crystal, symmetry, case, functional, Voronoi spin population of the atom [electrons]
diamond cubic Si, Fd-3m, "Sb on Si's site next to interstitial Si, charge 0, spin 1/2, about Cs symmetry, nucleus: Si with 4 Si at 2.33 to 2.40 Å, 3.21 Å from the atom with the most spin, mean of 2 alike", r2SCAN on HSE06 geometries, 0.018